* Na3In2CoO6 [C2/m]: HSE (remark: doubtful: it includes the strain energy of another functional's geometry) formation energy referenced to the R3̄m phases of NaCoO₂ and NaInO₂ 50.90 meV/atom